Computed values

When BaAl₂S₄ (barium thioaluminate) [Cccm, No. 66] is calculated with vdW-DF2, the electron effective mass m* is 0.36 m0.

We ran HSE06 hybrid DFT on the (101) surface of Ru₂PtAl₃ [P4/mmm, No. 123] (8.6 Å thick) and found that its calculated bandgap is 0.00 eV.

We ran PET-MAD-S 1.6 (machine-learned potential) on the (100) surface of Rb₂CuAuCl₂Br₄ [I4/mmm, No. 139] (14.8 Å thick) and found that its surface energy σ is 0.17 J/m2.

In experiments on bulk Ga2O3 (α (corundum), R-3c), the smallest direct gap is 5.3 eV. When the (11-20) surface of alpha-Ga2O3 [R-3c] (7.5 Å film) is calculated with r2SCAN meta-GGA, the calculated direct band gap is 2.233 eV.

We ran GGA-PBEsol on the Cr_Ru defect in Ru₂B₃ [P6₃/mmc, No. 194] (1 in every 16 substituted) and found that its substitution energy is 0.04 eV.

We ran DFT-LDA on Ca₂Ir₂GaGe [P4mm, No. 99] and found that its calculated bandgap is 0.00 eV.

We ran r2SCAN meta-GGA on the (100) surface of CaMgP [I4/mmm, No. 139] (10.2 Å thick) and found that its workfunction is 3.39 eV.

Experiment gives Cu2ZnSiSe4 (wurtz-stannite, Pmn21) a band gap of 2.2 eV (indirect, E parallel to c, extrapolated to 0 K). We ran HSE06 hybrid DFT on Cu₂ZnSiSe₄ (copper zinc silicon selenide) [Fmm2, No. 42] and found that its calculated bandgap is 1.60 eV.

When RbNiInCl₆ [P312, No. 149] is calculated with MACE-MPA-0 (machine-learned potential), the lowest zone-centre optic mode frequency (negative when imaginary) is 52.77 1/cm.

We ran MACE-MPA-0+D3(BJ) (machine-learned potential) on Cd3O2S [Cc] and found that its lowest zone-centre optic mode frequency (negative when imaginary) is 42.13 1/cm.

When La6PdPt3Ge4 [C2] is calculated with HSE06 hybrid DFT, the formation energy is -1.08 eV per atom.

When the Co_Cu defect in Nb₄Cu₃ [Cmmm, No. 65] (1 in every 12 substituted) is calculated with GGA-PBEsol, the substitution energy is -0.27 eV.

When the Cs_Ba defect in cubic BaNbO₃ (1 in every 8 substituted) is calculated with optB88-vdW, the DOS near E_F (about ±0.4 eV) is 0.269 states/eV per atom.

We ran HISS on the (110) surface of HfPdCu [I4mm, No. 107] (9.5 Å thick) (remark: doubtful: it includes the strain energy of another functional's geometry) and found that its surface energy σ is 1.75 J/m2.

When the (010) surface of CoNi₂Se₄ [C2/m, No. 12] (9.0 Å thick) is calculated with r2SCAN meta-GGA, the surface energy σ is 0.50 J/m2.

When LaRhGa [P-62m, No. 189] is calculated with GGA-PBEsol, the cell volume per atom is 20.1 Å³/atom.

When MgAg₃Ga₃ [R-3, No. 148] is calculated with r2SCAN+D3(BJ), the DOS near E_F (about ±0.4 eV) is 0.227 states/eV per atom.

When Li₃MnPt₄Sn₄ [P-43m, No. 215] is calculated with HSE12s (remark: not the ground state), the cell volume per atom is 19.8 Å³/atom.

When the (001) surface of Fe₂Al [I4₁/amd, No. 141] (5.6 Å thick) is calculated with HSE06 hybrid DFT, the DOS near E_F (about ±0.2 eV) is 0.395 states/eV per atom, the spin polarisation of the electronic states near the Fermi level is -10.72 % and the maximum local spin moment is 2.971 μ_B.

When Cl substituting for O (site 3 of 5) in Pb2ScTaO6 [Pmm2] (16.7% Cl) is calculated with mTASK, the calculated max. energy gap near E_F is 2.377 eV and the calculated energy gap between occupied and unoccupied states is 0.623 eV.

We ran HSE06 hybrid DFT on the (100) surface of HgTl4S2 [P-1] (15.5 Å film) and found that its calculated bandgap is 1.67 eV.

When the Cd_Mn defect in CuMnTe₂ [P-4m2, No. 115] (doped with 25% cadmium) is calculated with PBEsol+SOC, the DOS near E_F (about ±0.4 eV) is 0.527 states/eV per atom, the maximum local spin moment is 3.981 μ_B and the maximum absolute m_orb over all atomic sites is 0.056 μ_B.

We ran PBEsol+SOC on the neutral V_Ti defect in Ca₂TiO₄ [Fddd, No. 70] (calculated in a cell of 28 atoms) (remark: doubtful: the run may have ended in a false, metastable or unconverged electronic or spin state) and found that its net spin magnetisation per cell is 4 μ_B and its maximum local spin moment is 0.787 μ_B.

When the neutral V_Zr defect in Mg₃ZrIr₄ [P4/mmm, No. 123] (pure-element reservoirs, 32-atom supercell) is calculated with vdW-DF (remark: doubtful: it includes the strain energy of another functional's geometry), the formation energy E_f is 5.20 eV.

When CdAl4SbP3Se [Pm] is calculated with GGA-PBEsol (remark: doubtful), the electron effective mass m* is 0.36 m0.

When MoAl₅ [P6₃22, No. 182] is calculated with HSE06 hybrid DFT, the DOS near E_F (about ±0.4 eV) is 0.143 states/eV per atom.

When the Bi_Nb defect in NbAu₂ [P6/mmm, No. 191] (1 in every 9 substituted) is calculated with MVS, the DOS near E_F (about ±0.4 eV) is 0.474 states/eV per atom.

We ran WC on Y₃CuZn₂ [P4/mmm, No. 123] and found that its DOS near E_F (about ±0.4 eV) is 0.880 states/eV per atom.

When Pt₁₇AuAg₉ [I4mm, No. 107] is calculated with HISS, the DOS near E_F (about ±0.4 eV) is 0.572 states/eV per atom.

We ran GGA-PBEsol on the Ga_Al defect (site 1 of 2) in Cu₃Al [P3m1, No. 156] (doped with 25% gallium) (remark: doubtful: the k-mesh, or the interpolation on it, may be too coarse) and found that its DOS near E_F (about ±0.4 eV) is 0.301 states/eV per atom.

When a neutral Sr vacancy in SrTe2 [I4/mcm] (48-atom cell) is calculated with HSE06 hybrid DFT, the calculated max. energy gap near E_F is 0.791 eV.

When the (110) surface of BaCaZnIn [F-43m, No. 216] (11.1 Å thick) is calculated with HSE06 hybrid DFT, the workfunction is 2.82 eV.